First-principles data

We ran r²SCAN+D4 on the AuCuGa2O4 (11-20) surface (P-6m2) (7.5 Å slab) and found that its surface energy σ is 1.38 J/m2. When the ordered Ga0.5Al0.5As (11-20) surface (P-3m1) (7.5 Å slab) is calculated with LDA (remark: doubtful: it includes the strain energy of another functional's geometry), the surface energy σ is 0.61 J/m2. When the AsRuSb (110) surface (P2_1/c) (12.4 Å slab) is calculated with LDA (remark: doubtful: it includes the strain energy of another functional's geometry), the surface energy σ is 1.79 J/m2. We ran r2SCAN on the C2InSnY4 (11-20) surface (P-6m2) (3.6 Å slab) and found that its surface energy σ is 0.98 J/m2. When the PtZn2Zr (110) surface (F-43m) (8.9 Å slab) is calculated with PBEsol, the surface energy σ is 1.63 J/m2. We ran mBEEF on the ordered Mg0.25Cd0.75S0.25Te0.75 (11-20) surface (P3m1) (6.7 Å slab) (remark: doubtful: it includes the strain energy of another functional's geometry) and found that its surface energy σ is 0.22 J/m2. When the ordered In0.5Al0.5P0.5Sb0.5 (11-20) surface (P3m1) (6.3 Å slab) is calculated with mBEEF (remark: doubtful: it includes the strain energy of another functional's geometry), the surface energy σ is 0.48 J/m2. We ran PBEsol on the Ba3Ga2Si4 (001) surface (C2/m) (8.8 Å slab) and found that its surface energy σ is 0.64 J/m2. We ran HSE06 on the S2SeY4 (10-11) surface (R-3m) (16.6 Å slab) (remark: doubtful: it includes the strain energy of another functional's geometry) and found that its surface energy σ is 1.05 J/m2. We ran r²SCAN+D3(BJ)-ATM on the (11-20) surface of Mg2PdAl (P63/mmc) (10.9 Å film) (remark: doubtful: it includes the strain energy of another functional's geometry) and found that its surface energy σ is 1.39 J/m2. We ran SevenNet-l3i5 (machine-learned potential) on the BeGeN2 (010) surface (Pna2_1) (8.9 Å slab) and found that its surface energy σ is 1.96 J/m2. When the (110) surface of Rh4NiIn5 (P4/mmm) (8.8 Å film) is calculated with PBEsol, the surface energy σ is 1.30 J/m2.